Calculations on polar orthorhombic ZrO2 (space group Pca2₁) (polar-phase (011) in-plane lattice, ε∥ = +2%, this phase in its lowest-energy epitaxial orientation) with r²SCAN+rVV10 yield a mean Bader charge of Zr of 2.69 e and a mean Bader charge of O of -1.35 e.

Calculations on Os on Al's site in CuAl2 [I4/mcm] (rich limits set by the pure elements or spontaneous vacancies, ignoring other compounds) with r2SCAN (remark: not checked against measurements) yield a solution energy (Cu-rich, Os from bulk Os) of 0.31 eV and a solution energy (Al-rich, Os from bulk Os) of 0.55 eV.

Calculations on the gas-phase ligand-exchange reaction TaHF4 + AlH3 → TaH2F3 + AlH2F with PW6B95-D3(BJ)//ωB97X-D3(BJ) (remark: not checked against measurements) yield a reaction enthalpy at 298 K of -2.8 kJ/mol.

Calculations on a Si dangling bond backed by two Si and one Ge near the SiO2/Si0.75Ge0.25(110) interface, with the Si0.75Ge0.25 strained to Si (0.8 Å into the Si0.75Ge0.25 from interface 2, total charge +1, reaction: Si-H → bare Si + H in a nearby bond) with r2SCAN (remark: one path at one site in one model; the same calculation in HSE06 missed its lab check) yield an energy of the transition state relative to the neutral passivated site alone and a hole at the valence edge of Si0.75Ge0.25 of 2.55 eV.

Calculations on a free-standing 0.8 nm thick (110) film of TiSi2 [Cmcm] (14 atomic layers, both faces Si-terminated and cut 0.40 Å above the next Si layer) with PBEsol on rescaled r²SCAN geometries (remark: this method missed its lab check on elements' work functions) yield a work function of 5.08 eV.

Calculations on a parallel bilayer of GaS with its upper layer shifted 5/12 of the cell's long diagonal from AbbA AbbA stacking (at -4% biaxial strain, sites lettered from the bottom, anions in capitals, AbbA BccB is at 1/3) with r²SCAN+rVV10 (remark: not checked against measurements) yield an energy relative to AbbA BccB stacking of 5.93 meV per unit cell, an interlayer spacing between the facing atomic planes of 3.290 Å and an electrostatic potential step (vacuum above minus below) of -7.9 mV.

With ωB97X-D3(BJ), we obtain for the product complex of the gas-phase ligand exchange Co(acac)2 + BCl3 → Co(acac)Cl + BCl2OC(CH3)(CHC(CH3)(O)) (quartet; acac: acetylacetonate) a B-O distance (bond that the reaction forms) of 1.47 Å and a B-O Mayer bond order (bond that the reaction forms) of 1.96.

With rev-vdW-DF2, we obtain for adsorbed Ni(CH2CHCH2)2 on the Ni-terminated δ-phase Ni2Si(100) slab (lattice parameters b < a < c) with a preadsorbed N(CH3)2 coverage of 2.9 nm⁻² (1.05 nm² surface supercell) (remark: the layer rearranges into a higher form than its reference, and a lower one may exist; an adsorbed state may be short-lived) a net Bader charge on the adsorbate of -0.57 e, a work function change on adsorption of 0.06 eV and a highest harmonic wavenumber of the adsorbate of 3172 cm-1.

Calculations on the reaction O-H* + WF6 → O-WF5* + HF (first ligand exchange) on dried amorphous SiO2, with strained, exposed Si and 1.4 free OH per nm² (1.45 nm² cell) with HSE06-D3(BJ)//r²SCAN+rVV10 with a ωB97M-V cluster correction (remark: r2SCAN+rVV10 missed its lab check on barriers; may bind too strongly, as part of the slab is held; one patch of a glass that a learned potential made) yield an activation barrier (from the adsorbed state) of 0.88 eV and an overall barrier (largest rise from any state to a later one, desorption included) of 0.88 eV.

With LC-ωPBE-D3(BJ)/SMD//B3LYP-D4, we obtain for the aqueous cleavage of the Hf-N bond of Hf(NH2)3-NHHf(NH2)3 (a cluster model of a nitrogen-rich nitride of Hf) by HF2⁻ (explicit solvation by 3 further H2O, 1 mol dm⁻³ etchant, mechanism in which the metal first coordinates the new ligand) (remark: this method missed its lab check; the metal has fewer neighbors than in many solids, so may react far more easily than its film; the metal may hold too few waters; ωB97M-V's barriers on metals are below measured ones; forms with a further bridge, which can be much lower, were left out) a log10 of the Eyring rate per bond in s⁻¹ (25 °C, 1 mol/L of etchant) of 5.1.

Calculations on a Si vacancy near the interface of pseudomorphic Ge on Si(001) (2.1 Å into the Si from interface 1, at a site bonded to 4 Si) with HSE06 (remark: one site in one model; the defect moves or rebonds away from this site; this method missed its lab check) yield an isotropic Si-29 hyperfine coupling of the atom with the most spin (charge state -1) of -354.1 MHz.

Calculations on B bound to the Ti vacancy in Ti2CN [I41/amd, tetragonal] (B in V_Ti (1 N, 2 C nearby), solution energy with vacancy formation, B from B2H6, H2 released, μ_Ti = elemental Ti) with PBEsol on rescaled r²SCAN geometries (remark: not checked against measurements) yield a solution energy (without zero-point energy) of 5.06 eV and a solution energy (with zero-point energy from r2SCAN) of 4.75 eV.

With transition-state theory on RPBE//r²SCAN+rVV10, we obtain for the reaction SnH4(g) → SnH3* + H* (dissociative adsorption) at the two atoms of one dimer (bare Ge and bare Ge) on Ge(001)-(2×1):Cl surface, apart from the reacting sites (surface cell area 2.56 nm²) (remark: r2SCAN+rVV10 missed its lab check on barriers) a log10 of the rate constant of crossing the barrier in s⁻¹ (from the adsorbed state, 300 °C) of 9.8, a log10 of the rate constant of crossing the barrier in s⁻¹ (from the adsorbed state, 400 °C) of 10.2 and a log10 of the rate constant of crossing the barrier in s⁻¹ (from the adsorbed state, 500 °C) of 10.4.

With rev-vdW-DF2, we obtain for the band of the scissor of NH2 bonded to Si (3 modes per cell) at the reacting site before the step N-H* + Hf(NMe2)4 → N-Hf(NMe2)3* + HNMe2 on amorphous Si3N4 with surface NH2 (4.3 nm⁻²) and NH (4.3 nm⁻²) (1.2 nm² supercell) (remark: not checked against measurements; one small patch, and a learned potential made the glass) an infrared intensity (per cell, field normal to the surface) of 64 km/mol.

Calculations on a Ga atom (bonded to 4 O at 1.84 to 1.87 Å) (the lower in coupling of 2 such) in amorphous form of Ga2O3 (defect-free quenched configuration #5) with r²SCAN with semicore states (remark: such values missed their lab check; a learned potential made the glass) yield a quadrupole coupling C_Q of ⁷¹Ga of -14.3 MHz.

Calculations on a C atom (in a molecule with no bond to the surface; bonded to 3 H and N; one of 4 alike) of intact adsorbed SiMe2(NMe2)2 on Ru(0001) with 1 ML of H in fcc sites (0.99 nm⁻² coverage) with RPBE ΔSCF on r²SCAN+rVV10 geometries (remark: its lab check passed, but had no case like this; at best metastable, as a reacted form is lower) yield a core-level C 1s binding energy (from the Fermi level, calibrated to one measured line) of 285.28 eV.

Calculations on an O atom (neighbours Ga at 1.89 Å (which has 5 O), Ga at 1.97 Å (5 O), Zn at 2.03 Å (4 O), In at 2.29 Å (5 O); 3.65 Å from the defect) at interstitial H (charge -1; as H on metal; nearest metals Ga at 1.8 Å, In at 1.9 Å, Ga at 2.2 Å, Ga at 3.2 Å and Ga at 3.3 Å) in amorphous multicomponent oxide with In, Ga and Zn cations in a mole ratio of 1:4:1 with r2SCAN (remark: not checked against measurements; a learned potential made the glass; usually not the lowest form at this charge; includes a lasting rearrangement of the glass; without the cell's charged background, about 0.2 eV higher per unit of positive charge; with the core hole its sign may differ) yield an initial-state O 1s binding-energy shift (relative to its element's mean in the defect-free film) of -0.61 eV and an initial-state O 1s binding-energy shift (relative to the same atom without the defect) of -0.56 eV.

With HSE06, we obtain for Co on In's site in bixbyite In2O3 [Ia-3] (charge -1, spin 3/2, on the In site with 6 O at a mean 2.19 Å, about C2 symmetry, nucleus: In with 6 O at 2.15 to 2.24 Å, 3.32 Å from the atom with the most spin, mean of 2 alike) (remark: rough, as it's sensitive to the k-mesh; the isotropic part lacks core polarization) a principal ¹¹⁵In hyperfine value (smallest in size) of -7.82 MHz, a principal ¹¹⁵In hyperfine value (middle in size) of -8.67 MHz and a principal ¹¹⁵In hyperfine value (largest in size) of -9.08 MHz.

Calculations on the gas-phase dissociation CrCp(OH)⁺ → Cr(OH)⁺ + Cp with ωB97M-V//ωB97X-D3(BJ) (remark: not checked against measurements) yield a dissociation energy at 0 K of 4.24 eV.

With r²SCAN+rVV10, we obtain for the reaction Si-O + NH3 → Si-NH2 + H-O of one molecule with one Si-O bond in amorphous Hf2Si2O5N2 network (one 1.59 Å bond selected for a low-lying TS, attacked Si [3 O, 1 N], leaving O [1 Si, 1 Hf], angle 132° to the bond) (remark: this method missed its lab check on reaction energies; a learned potential made the glass; other bonds change too; the search is unsure in glasses with a metal) a reaction energy (from the free gas and the empty glass, negative if favourable) of -0.04 eV.

With r2SCAN, we obtain for substitutional Si on the C site at the Si core of the 90° Shockley partial on the basal plane in SiC (silicon carbide) [P63mc, hexagonal] (4H polytype, Burgers vector 1/3⟨1-100⟩, line along ⟨11-20⟩, glide plane (0001), core structure: glide set, with the single-period reconstruction, one defect per 12.3 Å of line) a distance from Si to its nearest atom (in the bulk, charge 0) of 2.15 Å, a Löwdin charge of Si (in the bulk, charge 0) of -0.21 e and a relaxation volume (in the bulk, charge 0) of 15.7 Å³.

With r²SCAN with HSE06 band edges, we obtain for Pb-site Nb (Nb_Pb) in Pb2ZrTiO6 (PZT 50/50) [R3m, rhombohedral] (Wyckoff 3a site, 9-fold coordinated by O, mean neighbour distance 2.77 Å) (remark: a lower state may be missing; less sure for a partly filled d or f shell; a charge may not be stable; the host's gap is unsure) a transition level above valence band (+1/0) of 3.22 eV and a transition level below conduction band (+1/0) of 0.65 eV.

With PBEsol, we obtain for polar orthorhombic (Pca21) Hf0.5Zr0.5O2 with Al on 3.12% of the cation sites and H on 1.56% of the anion sites (unstressed, disorder represented by a single Zr16Hf15AlO63H quasirandom cell) a mean static permittivity (at fixed strain) of 24.1, a static permittivity along the long axis a (at fixed strain) of 20.9, a static permittivity along b (at fixed strain) of 26.6 and a static permittivity along the polar axis c (at fixed strain) of 24.8.

With PBEsol on HSE06 geometries, we obtain for a N–N defect pair (N_B–N_B) in h-boron nitride [P63/mmc, hexagonal] (at the measured lattice, charge -1, spin 1/2, about C1 symmetry, nucleus: N with 3 N at 1.40 to 1.46 Å, part of the defect, 2.74 Å from the atom with the most spin) (remark: a lower, rearranged state exists) an isotropic ¹⁴N hyperfine coupling a of 17.4 MHz, an axial ¹⁴N hyperfine coupling b (A∥ = a + 2b) of 0.74 MHz, a quadrupole coupling eQVzz/h of ¹⁴N of -7.36 MHz and a net spin on the atom (in its Voronoi cell) of 0.020 electrons.